Computed values

DFT (r2SCAN) gives an O atom (bonded to 2 In and 1 Ga; 3.45 Å from the defect) at an O vacancy (charge +2; the missing O was bonded to 3 In; nearest metals In at 2.3 Å, In at 2.5 Å, In at 2.7 Å, Ga at 3.3 Å and Ga at 3.9 Å) in a-InGaZnO (In:Ga:Zn = 1:2:1) (remark: such values missed their lab check; a learned potential made the glass) a quadrupole coupling C_Q of ¹⁷O of 5.62 MHz and a field-gradient asymmetry η of 0.20.
LAK on r²SCAN geometries gives an O atom (bonded to 3 In and 1 Ga; 3.47 Å from the defect) at interstitial H (charge -1; as H on metal; nearest metals In at 1.8 Å, Ga at 1.9 Å, Ga at 2.5 Å, Ga at 2.8 Å and In at 3.8 Å) in a-InGaZnO4 (cooling rate 3 K/ps) (remark: such values missed their lab check; a learned potential made the glass; usually not the lowest form at this charge; includes a lasting rearrangement of the glass) a quadrupole coupling C_Q of ¹⁷O of -2.37 MHz.
DFT (r2SCAN) gives an O atom (bonded to 1 In and 2 Ga at 1.84 to 2.14 Å) in amorphous In-Ga-Zn oxide (In:Ga:Zn = 2:3:1) (defect-free, quenched sample 1) (remark: such values missed their lab check; a learned potential made the glass) a quadrupole coupling C_Q of ¹⁷O of 5.94 MHz and a field-gradient asymmetry η of 0.30.
DFT (r2SCAN) predicts that an O atom (bonded to 2 In and 1 Ga at 1.88 to 2.12 Å) in a-InGaZnO (In:Ga:Zn = 2:1:1) (defect-free, quenched sample 6) (remark: such values missed their lab check; a learned potential made the glass) has a quadrupole coupling C_Q of ¹⁷O of 5.37 MHz and a field-gradient asymmetry η of 0.17.
r²SCAN with semicore states predicts that an O atom (bonded to 2 In and 1 Ga at 1.87 to 2.48 Å) in a-InGaZnO (In:Ga:Zn = 1:3:2) (defect-free, quenched sample 1) (remark: such values missed their lab check; a learned potential made the glass) has a quadrupole coupling C_Q of ¹⁷O of 5.06 MHz.
LAK on r²SCAN geometries gives an O atom (bonded to 3 In and 1 Zn; 2.89 Å from the defect) at an O vacancy holding one H (charge -1; as H on metal; the missing O was bonded to 3 In; nearest metals In at 1.5 Å, In at 2.1 Å, In at 2.4 Å, Zn at 2.4 Å and In at 3.6 Å) in amorphous In-Zn oxide (In:Zn = 2:1) (remark: such values missed their lab check; a learned potential made the glass; it may ionize in a larger cell; metals trap two of the electrons, and in HSE06 such forms are almost never as stable as charge +1; includes a lasting rearrangement of the glass) a quadrupole coupling C_Q of ¹⁷O of 2.69 MHz.
HSE06 on r²SCAN geometries gives an O atom (bonded to 2 In and 1 Ga; 3.29 Å from the defect) at interstitial H (charge -1; as a hydroxyl; nearest metals Zn at 2.4 Å, Zn at 2.4 Å, Ga at 2.5 Å, Zn at 2.6 Å and Ga at 2.8 Å) in a-InGaZnO (In:Ga:Zn = 4:2:3) (remark: such values missed their lab check; a learned potential made the glass; it may ionize in a larger cell; metals trap two of the electrons, and in HSE06 such forms are almost never as stable as charge +1) a quadrupole coupling C_Q of ¹⁷O of 4.17 MHz.
DFT (r2SCAN) predicts that an O atom (bonded to 1 In, 1 Ga and 1 Zn; 3.28 Å from the defect) at an O vacancy (charge 0; the missing O was bonded to 2 In and 2 Zn; nearest metals In at 1.6 Å, Zn at 1.8 Å, Zn at 2.1 Å, In at 2.3 Å and Ga at 3.7 Å) in a-InGaZnO (In:Ga:Zn = 5:1:6) (remark: such values missed their lab check; a learned potential made the glass) has a quadrupole coupling C_Q of ¹⁷O of 6.20 MHz and a field-gradient asymmetry η of 0.45.
DFT (r2SCAN) predicts that an O atom (bonded to 3 Ga and 1 Zn at 1.94 to 2.31 Å) in a-InGaZnO (In:Ga:Zn = 1:4:1) (defect-free, quenched sample 1) (remark: such values missed their lab check; a learned potential made the glass) has a quadrupole coupling C_Q of ¹⁷O of 2.86 MHz and a field-gradient asymmetry η of 0.18.
LAK on r²SCAN geometries gives an O atom (bonded to 1 In and 2 Zn at 1.90 to 2.10 Å) in a-InGaZnO (In:Ga:Zn = 2:1:2) (defect-free, quenched sample 4) (remark: such values missed their lab check; a learned potential made the glass) a quadrupole coupling C_Q of ¹⁷O of 3.84 MHz.
HSE06 on r²SCAN geometries gives an O atom (bonded to 3 In; 2.97 Å from the defect) at interstitial H (charge -1; as a hydroxyl; nearest metals Zn at 2.5 Å, In at 2.7 Å, In at 2.8 Å, Ga at 2.9 Å and Zn at 2.9 Å) in a-InGaZnO (In:Ga:Zn = 2:2:1) (remark: such values missed their lab check; a learned potential made the glass; it may ionize in a larger cell; metals trap two of the electrons, and in HSE06 such forms are almost never as stable as charge +1; includes a lasting rearrangement of the glass) a quadrupole coupling C_Q of ¹⁷O of 6.31 MHz.
HSE06 on r²SCAN geometries gives an O atom (bonded to 4 In at 2.14 to 2.22 Å) in amorphous In-Ga-Zn oxide (In:Ga:Zn = 3:1:2) (defect-free, quenched sample 7) (remark: such values missed their lab check; a learned potential made the glass) a quadrupole coupling C_Q of ¹⁷O of -2.21 MHz.
DFT (r2SCAN) predicts that an O atom (bonded to 3 Ga at 1.86 to 1.90 Å) (the highest in coupling of 3 such) in amorphous oxide of Ga and Zn in the atomic ratio 5:1 (defect-free, quenched sample 2) (remark: such values missed their lab check; a learned potential made the glass) has a quadrupole coupling C_Q of ¹⁷O of 5.50 MHz and a field-gradient asymmetry η of 0.26.
HSE06 on r²SCAN geometries predicts that an O atom (bonded to 3 Ga; to 4 Ga without the defect; 3.83 Å from the defect) at an O vacancy holding one H (charge +1; as H on metal; the missing O was bonded to 3 Ga; nearest metals Ga at 1.7 Å, Ga at 1.9 Å, Ga at 2.1 Å, Ga at 3.3 Å and Ga at 3.4 Å) in amorphous Ga2O3 (remark: such values missed their lab check; a learned potential made the glass) has a quadrupole coupling C_Q of ¹⁷O of 3.52 MHz.
LAK on r²SCAN geometries predicts that an O atom (bonded to 3 Ga; 3.22 Å from the defect) at an O vacancy (charge +2; the missing O was bonded to 2 In and 1 Ga; nearest metals In at 2.1 Å, In at 2.7 Å, Ga at 3.0 Å, Ga at 3.1 Å and Ga at 3.2 Å) in amorphous oxide of In and Ga in the atomic ratio 1:1 (remark: such values missed their lab check; a learned potential made the glass; includes a lasting rearrangement of the glass) has a quadrupole coupling C_Q of ¹⁷O of 5.89 MHz.
HSE06 on r²SCAN geometries gives an O atom (bonded to 1 Ga and 3 Zn; 3.50 Å from the defect) at an O vacancy (charge 0; the missing O was bonded to 2 Ga and 2 Zn; nearest metals Zn at 1.7 Å, Ga at 1.8 Å, Ga at 1.8 Å, Zn at 2.6 Å and Zn at 3.1 Å) in amorphous Ga-Zn oxide (Ga:Zn = 1:1) (remark: such values missed their lab check; a learned potential made the glass) a quadrupole coupling C_Q of ¹⁷O of 2.17 MHz.